Calculated properties

When tetragonal ZrLa2N2Se2 (space group I4/mmm) is calculated with DFT-r2SCAN (remark: doubtful), the electron effective mass m* is 0.32 m_0.
We ran DFT-r2SCAN on monoclinic Ni2PtCo3 (space group P2/m) and found that its atomic volume is 11.7 Å^3/atom.
We ran DFT-HSE06 on Rb2SrCaAsP (space group Pm) (-1.5% uniaxial strain along [100]) and found that its calculated band gap E_g is 1.82 eV.
When tetragonal CdPbF4 (space group P4/mmm) (5 GPa) is calculated with DFT-HSE06, the calculated band gap E_g is 4.52 eV.
We ran DFT-PBEsol on Na2H4InO4I (space group P4/nmm) and found that its calculated band gap E_g is 3.12 eV.
We ran r²SCAN+rVV10 on rhombohedral SnCr2C (space group R3m) and found that its electronic density of states near the Fermi level (within about 0.2 eV) is 0.583 states/eV per atom, its average band velocity magnitude at E_F is 2.891 10⁵ m/s, its degree of spin polarisation around E_F is 32.90 % and its largest local spin magnetic moment μ_spin is 2.339 Bohr magnetons.
When tetragonal Co2CrGe (space group P4/mmm) (+0.8% biaxial strain parallel to (110)) is calculated with PET-OMat-S (machine-learned potential), the atomic volume is 11.9 Å^3/atom.
When orthorhombic PbIr2 (space group Pnma) (constrained to the Ir2Sn lattice) is calculated with DFT-r2SCAN, the bulk modulus is 281 GPa.